At the DFT (PBEsol) level, a slab model of the (110) surface of MgTaPt2 (about 12 Å thick, with Zn for the outermost Mg) shows a density of states within about 0.2 eV of the Fermi level of 0.590 states/eV per atom.